Task: estimate the DFT-LDA result for an antiparallel SnS2 bilayer undergoing an interlayer translation from the AbC AcB to the AbC BaC registry (under a vertical pressure of 1 GPa, sites lettered from the bottom, anions in capitals) (remark: not checked against measurements).
Answer: single-layer 2D elastic constant C11 77.5 N/m and single-layer 2D elastic constant C12 18.6 N/m

Task: estimate the DFT-LDA result for 2L MoS2 (R-type, AbA BcB → AbA CaC sliding) (under a vertical pressure of 4 GPa, sites lettered from the bottom, anions in capitals) (remark: not checked against measurements).
Answer: single-layer 2D elastic constant C11 146.7 N/m and single-layer 2D elastic constant C12 33.5 N/m

Task: estimate the DFT-LDA result for an antiparallel bilayer of HfSe2 sliding from AbC AcB to AbC BaC stacking (at +2% biaxial strain, sites lettered from the bottom, anions in capitals) (remark: not checked against measurements).
Answer: single-layer 2D elastic constant C11 66.7 N/m and single-layer 2D elastic constant C12 9.6 N/m

Task: estimate the DFT-LDA result for an R-type BN bilayer whose stacking order changes from Ab Bc to Ab Ca as one layer slides over the other (at -4% biaxial strain, sites lettered from the bottom, anions in capitals) (remark: not checked against measurements).
Answer: single-layer 2D elastic constant C11 382.7 N/m and single-layer 2D elastic constant C12 132.5 N/m